First-principles data

Q: What does PBEsol ΔSCF on r²SCAN+rVV10 geometries give for a C atom (in C11H10Co2O5; bonded to O and Co; one of 5 alike) of the adsorbed product of the step CCTBA → CO* + C11H10Co2O5* (CCTBA dissociates at its Co-C bond) on bare Al(111) (coverage 0.91 per nm²) (remark: not checked against measurements; the product may have lower forms)?
A: The core-level C 1s binding-energy shift (relative to C bonded to O and Co in gaseous CCTBA, a mean over 6 such atoms, after adding the adsorbate-free surface's work function) is -2.55 eV.

Task: estimate the HSE06 ΔSCF on r²SCAN+rVV10 geometries result for a C atom (in C6H17HfN2; bonded to 3 H and N; 3.2 Å above the adsorbate-free surface's top heavy atom) of the adsorbed product of the step O-Hf(NEtMe)3* + H2 → O-HfH(NEtMe)2* + HNEtMe (earlier: Hf(NEtMe)4 binds at O-H and loses NEtMe as HNEtMe) on (101)-oriented α-cristobalite SiO$_2$ with a single-silanol surface concentration of 4.9 × 10¹⁴ cm⁻² (surface coverage 0.61 nm⁻²) (remark: not checked against measurements; the product may have lower forms).
Answer: core-level C 1s binding-energy shift relative to C bonded to 3 H and N in gaseous Hf(NEtMe)4, a mean over 4 such atoms 0.39 eV

Q: What does HSE06 ΔSCF on r²SCAN+rVV10 geometries give for a C atom (in C5HCuF6O2; bonded to H and 2 C) of the adsorbed product of the step Si-H* + Cu(hfac)2 → Si-Cu(hfac)* + Hhfac on H-terminated Si(100)-(2×1) (one H per dimer atom) (surface coverage 0.85 nm⁻²) (remark: not checked against measurements; the product may have lower forms)?
A: The C 1s CLS relative to C coordinated to 4 H in an isolated CH$_4$ molecule is -1.66 eV.

Task: estimate the HSE06 ΔSCF on r²SCAN geometries result for C on O's site next to interstitial Li in β-Ga2O3 [C2/m] (charge +1, on the O site with 3 Ga at 1.84 to 1.94 Å, atom: C with 1 O at 1.60 Å and 3 Ga at 1.93 to 1.98 Å, part of the defect) (remark: such values missed their lab check).
Answer: C 1s XPS chemical shift vs. interstitial C (q = +4) -8.30 eV

Task: estimate the RPBE ΔSCF on r²SCAN+rVV10 geometries result for a C atom (in C3H9AlN; bonded to 3 H and N; one of 3 alike) of reacted AlH3(NMe3) (split into C3H11AlN (on Ir and O) and H (on Ir)) on p(2×2)-O/Ir(111) (0.25 ML, fcc hollow) (surface coverage 0.98 nm⁻²) (remark: not checked against measurements; other products may be lower; the hole is probably overscreened in this small cell).
Answer: core-level C 1s binding-energy shift (relative to C bonded to 3 H and N in gaseous AlH3(NMe3), after adding the adsorbate-free surface's work function) 0.39 eV

Task: estimate the r²SCAN ΔSCF on r²SCAN+rVV10 geometries result for a C atom (bonded to 3 H and N; one of 8 alike) of intact adsorbed Ti(NMe2)4 on hydroxylated m-ZrO$_2$($\bar{1}$11) at a bridging OH coverage of 4.5 nm⁻² (surface coverage 0.75 nm⁻²) (remark: not checked against measurements; a bond of the surface opens).
Answer: C 1s BE shift, ref. C bonded to 3 H and N in gaseous Ti(NMe2)4, averaged over 8 such atoms -0.84 eV, initial-state part of the C 1s shift (relative to C bonded to 3 H and N in gaseous Ti(NMe2)4, a mean over 8 such atoms) 0.43 eV and final-state (screening) part of the C 1s shift (relative to C bonded to 3 H and N in gaseous Ti(NMe2)4, a mean over 8 such atoms) -1.27 eV

Q: What does HSE06 ΔSCF on r²SCAN+rVV10 geometries give for a C atom (bonded to O, and to Ga of the surface) of intact adsorbed CO on clean GaAs(110) (surface coverage 0.74 nm⁻²) (remark: not checked against measurements; less sure, as electrons probably drifted into a level that the hole pulls down)?
A: The chemical shift ΔE$_b$ of the carbon 1s binding energy relative to carbon bonded to oxygen in CO vapour is -3.66 eV.

Q: What does PBEsol ΔSCF on r²SCAN+rVV10 geometries give for a C atom (bonded to 2 C and O, and to Ru of the surface; one of 2 alike) of intact adsorbed acetylacetone (enol) on clean RuAl(110) (surface coverage 1.00 nm⁻²) (remark: not checked against measurements)?
A: The core-level C 1s binding-energy shift (relative to C bonded to O and 2 C in gaseous Hacac, C-O 1.25 Å, C-C 1.43 to 1.50 Å, after adding the adsorbate-free surface's work function) is -2.05 eV.

Task: estimate the r²SCAN ΔSCF on r²SCAN+rVV10 geometries result for a C atom (bonded to O and 3 C; one of 4 alike) of intact adsorbed Hf(OtBu)4 on pristine Cu(111) (surface coverage 0.67 nm⁻²) (remark: not checked against measurements; a charge-transfer final state, so the main line may lie higher).
Answer: core-level C 1s binding-energy shift (relative to C bonded to O and 3 C in gaseous Hf(OtBu)4, after adding the adsorbate-free surface's work function) -0.20 eV and final-state (screening) part of the C 1s shift (relative to C bonded to O and 3 C in gaseous Hf(OtBu)4, after adding the adsorbate-free surface's work function) -1.38 eV

Task: estimate the PBEsol ΔSCF on r²SCAN+rVV10 geometries result for a C atom (bonded to 3 H and Al; one of 2 alike) of intact adsorbed AlMe2Cl on unpassivated germanium (100) in the p(2×2) tilted-dimer structure (surface coverage 0.78 nm⁻²) (remark: not checked against measurements; at best metastable, as a reacted form is lower).
Answer: ΔBE(C 1s) vs. C bonded to 3 H and Al in AlMe2Cl(g) -1.86 eV

Q: What does PBEsol ΔSCF on r²SCAN+rVV10 geometries give for a C atom (bonded to 3 H and O; one of 3 alike) of intact adsorbed Si(nPr)(OMe)3 on pristine Ru(0001) (surface coverage 0.63 nm⁻²) (remark: not checked against measurements)?
A: The core-level C 1s binding-energy shift (relative to C bonded to 3 H and O in gaseous Si(nPr)(OMe)3, a mean over 3 such atoms, after adding the adsorbate-free surface's work function) is -0.71 eV.

Task: estimate the RPBE ΔSCF on r²SCAN+rVV10 geometries result for a C atom (bonded to 2 H, N and C) of intact adsorbed HNEtMe on clean CoSi$_2$(111) surface with Si–Co–Si trilayer termination (surface coverage 0.91 nm⁻²) (remark: not checked against measurements).
Answer: core-level C 1s binding-energy shift (relative to C bonded to 2 H, N and C in gaseous HNEtMe, after adding the adsorbate-free surface's work function) -0.14 eV

Q: What does HSE06 ΔSCF on r²SCAN+rVV10 geometries give for a C atom (in C2H6Al; bonded to 3 H and Al, and to Zn of the surface) of reacted AlMe2Cl (split into C2H6Al (on F, O and Zn) and Cl (on Zn)) on wurtzite ZnO(10$\bar{1}$0) fluorinated to 11.9 F/nm² (surface coverage 0.75 nm⁻²) (remark: not checked against measurements; the surface is metastable, as it has a lower form; other products may be lower)?
A: The ΔBE(C 1s) vs. C bonded to 3 H and Al in AlMe2Cl(g) is 0.37 eV.

Q: What does r²SCAN ΔSCF on r²SCAN+rVV10 geometries give for a C atom (in C2H5; bonded to 3 H and C) of reacted GaEt3 (split into C4H10Ga (on Ge) and C2H5 (on Si)) on bare Si0.5Ge0.5(100), with buckled dimers (p(2×2)) (coverage 0.82 per nm²) (remark: not checked against measurements; one random arrangement of the alloy; other products may be lower)?
A: The C 1s XPS chemical shift vs. C bonded to 3 H and one C in gaseous TEGa is -0.93 eV, the initial-state part of the C 1s shift (relative to C bonded to 3 H and C in gaseous GaEt3) is 0.83 eV and the final-state (screening) component of the C 1s core-level shift relative to C bonded to 3 H and one C neighbour in gaseous triethylgallium is -1.76 eV.

Task: estimate the HSE06 ΔSCF on r²SCAN+rVV10 geometries result for a C atom (in C4H12NSi; bonded to 3 H and Si; one of 2 alike) of reacted SiMe3(NMe2) (split into C4H12NSi (on C) and CH3 (on C)) on bare diamond(100) with an (2×1) reconstruction of symmetric dimers (surface coverage 0.99 nm⁻²) (remark: not checked against measurements; other products may be lower).
Answer: C 1s core-electron binding energy (CEBE) relative to that of C with 3 H and one Si as bonded neighbours in the free Me3SiNMe2 molecule 0.07 eV

Task: estimate the HSE06 ΔSCF on r²SCAN+rVV10 geometries result for a C atom (in C6H8N, which has no bond to the surface; bonded to 2 C and N) of reacted aniline (turned into C6H8N (with H from the slab, with no bond to the surface)) on α-Al$_2$O$_3$(0001) after hydroxylation, with 5.1 OH/nm² in terminal and 5.1 OH/nm² in bridging positions (surface coverage 0.73 nm⁻²) (remark: not checked against measurements; other products may be lower).
Answer: C 1s CLS (ref. C bonded to N and 2 C in gaseous aniline) 0.97 eV

Q: What does r²SCAN ΔSCF on r²SCAN+rVV10 geometries give for a C atom (bonded to O and Mo; one of 6 alike) of intact adsorbed Mo(CO)6 on pristine anatase TiO$_2$(101) (surface coverage 0.86 nm⁻²) (remark: not checked against measurements)?
A: The C 1s XPS binding-energy shift w.r.t. C bonded to O and Mo in gas-phase hexacarbonylmolybdenum(0) is -0.18 eV, the initial-state part of the C 1s shift (relative to C bonded to O and Mo in gaseous hexacarbonylmolybdenum) is 0.73 eV and the final-state (screening) part of the C 1s shift (relative to C bonded to O and Mo in gaseous hexacarbonylmolybdenum) is -0.91 eV.

Task: estimate the r²SCAN ΔSCF on r²SCAN+rVV10 geometries result for a C atom (bonded to 3 H and C; C-C 1.50 Å) of intact adsorbed acetylacetone (enol) on amino-functionalized (001) facet of monoclinic-phase HfO$_2$, carrying 3.8 NH$_2$ bridges and 3.8 OH bridges per nm² (surface coverage 0.95 nm⁻²) (remark: not checked against measurements; the surface is metastable, as it has a lower form; at best metastable, as a reacted form is lower).
Answer: C 1s binding energy shift relative to C bonded to 3 H and C in gas-phase Hacac (1.50 Å from its heavy neighbor) -0.61 eV, initial-state part of the C 1s shift (relative to C bonded to 3 H and C in gaseous Hacac, 1.50 Å from its heavy neighbour) 0.56 eV and final-state (screening) part of the C 1s shift (relative to C bonded to 3 H and C in gaseous Hacac, 1.50 Å from its heavy neighbour) -1.17 eV

Q: What does RPBE ΔSCF on r²SCAN+rVV10 geometries give for a C atom (in C2H6N; bonded to 3 H and N; one of 2 alike) of the adsorbed product of the step SiMe3(NMe2) → SiMe3* + NMe2* on pristine Re(0001) (surface coverage 0.95 nm⁻²) (remark: not checked against measurements; the product may have lower forms)?
A: The core-level C 1s binding-energy shift (relative to C bonded to 3 H and N in gaseous SiMe3(NMe2), after adding the adsorbate-free surface's work function) is -1.02 eV.

Task: estimate the RPBE ΔSCF on r²SCAN+rVV10 geometries result for a C atom (in CO; bonded to O, and to 3 Pt of the surface) of the adsorbed product of the step CCTBA → CO* + C11H10Co2O5* (CCTBA dissociates at its Co-C bond) on pristine Pt(111) (surface coverage 0.94 nm⁻²) (remark: not checked against measurements; the program warned about the relaxation's electronic state; the product may have lower forms).
Answer: core-level C 1s binding-energy shift (relative to C bonded to O and Co in gaseous CCTBA, a mean over 6 such atoms, after adding the adsorbate-free surface's work function) -1.68 eV

Q: What does PBEsol ΔSCF on r²SCAN geometries give for the $\mathrm{Mg_{Hf}}$-$\mathrm{C_{O}}$ associate in HZO [Pc] (polar orthorhombic phase, Hf and Zr in alternate (001) planes, charge -2, on the O site with 2 Hf at 2.04 to 2.14 Å and 1 Zr at 2.17 Å, atom: C with 1 O at 1.53 Å, 2 Zr at 2.13 to 2.47 Å, 1 Hf at 2.18 Å and 1 Mg at 2.21 Å, part of the defect) (remark: such values missed their lab check)?
A: The C 1s XPS chemical shift vs. C on the O site (q = -2) is 2.03 eV.

Q: What does RPBE ΔSCF on r²SCAN+rVV10 geometries give for a C atom (in C2H5; bonded to 2 H and C, and to 3 Ni of the surface) of the adsorbed product of the step ZnEt2 → ZnEt* + Et* on pristine Ni(111) (surface coverage 1.20 nm⁻²) (remark: not checked against measurements; the product may have lower forms)?
A: The ΔBE (C 1s, adsorbate-free surface WF added) vs. C bonded to 3 H and C in DEZn gas is -1.33 eV.

Q: What does PBEsol ΔSCF on HSE06 geometries give for a C atom (bonded to 1 H at 1.10 Å and 3 Si at 1.86 to 1.87 Å; bonded to the added H; 1.0 Å into the 4H-SiC from the interface at the Si face (0001) of 4H-SiC) at a Si vacancy with added 2 H (charge 0; 3.0 Å into the 4H-SiC from the interface at the Si face (0001) of 4H-SiC) in a stack of SiO$_2$/4H-SiC structure with polar interfaces (remark: atoms' shifts narrowly missed their lab check; one small model of the interface)?
A: The defect-induced shift in the C 1s binding energy of the same atom is -0.03 eV, the C 1s binding-energy shift excluding final-state screening, vs. the same atom with no defect is -0.33 eV and the final-state component of the C 1s CLS vs. the same atom in the defect-free cell is 0.30 eV.

Q: What does r²SCAN ΔSCF on r²SCAN+rVV10 geometries give for a C atom (bonded to N and 3 C; one of 2 alike) of intact adsorbed SiH2(NHtBu)2 on distorted cubic TaN(100) without adsorbates (surface coverage 0.65 nm⁻²) (remark: not checked against measurements; the thin slab distorts; the surface is metastable, as it has a lower form; the slab is probably too thin, so it may be 0.4 eV off; the hole is probably overscreened in this small cell)?
A: The core-level C 1s binding-energy shift (relative to C bonded to N and 3 C in gaseous SiH2(NHtBu)2, after adding the adsorbate-free surface's work function) is -0.50 eV and the final-state (screening) part of the C 1s shift (relative to C bonded to N and 3 C in gaseous SiH2(NHtBu)2, after adding the adsorbate-free surface's work function) is -1.70 eV.